{"formula": "ordered In0.5Ga0.5Se", "sg": "#156", "case": "strained +1.5% in shear between [11-20] and [0001]", "xc": "r2SCAN+D3(BJ)", "lowest optical-branch frequency at the BZ center (negative for an imaginary mode) [cm^-1]": 17.32}
{"formula": "TaSe2", "sg": "#166", "xc": "rVV10", "lowest optical-branch frequency at the BZ center (negative for an imaginary mode) [cm^-1]": 132.5}